DFT results

compound  symmetry  system  theory  volume [Å³/atom]
TaW3  Immm  +3% biaxial strain parallel to (100)  PET-OMAD-S (machine-learned potential)  16.7